KRhSe2 (P-3m1, no. 164) / HSEsol / computed smallest direct gap 2.060 eV
rubidium aluminate (I-42d, no. 122), (1 1 0) slab, 4.0 Å film / hybrid DFT (HSE06) / computed smallest direct gap 3.900 eV
RaCa2As2 (P-3m1, no. 164), (11-20) slab, 12.2 Å film / HISS+SOC / computed smallest direct gap 1.697 eV
ZrSeTe (C2/m, no. 12), 2D form, 2 layers / HSE06+D3(BJ) / computed smallest direct gap 0.535 eV
Ga5PAs2Sb2 (I-4m2, no. 119), (1 0 0) slab, 4.1 Å film / optB88-vdW / computed smallest direct gap 0.795 eV
MgCd2Cl6 (C2/m, no. 12), 2D form, 3 layers / HSEsol / computed smallest direct gap 5.200 eV
FrLiZnPo2 (I-4m2, no. 119), (1 0 0) slab, 9.1 Å film / HISS / computed smallest direct gap 1.792 eV
AgCdAlTe3 (Cm, no. 8), (0 1 0) slab, 4.4 Å film / hybrid DFT (HSE06) / computed smallest direct gap 2.792 eV